Calculated properties

chlorine substituting for oxygen in amorphous indium gallium zinc oxide (In:Ga:Zn = 1:1:2), where the host O atom was bonded to Zn at 1.93, 2.01 and 2.11 Å and to In at 2.08 Å
functional: HSE
remark: a learned potential made the glass; not checked against measurements; one site in one model; one of its charges may have a lower form; the ion has left its site, so it's more like an interstitial near a neutral vacancy; includes a lasting rearrangement of the glass
transition level below conduction band (+1/-1): -0.39 eV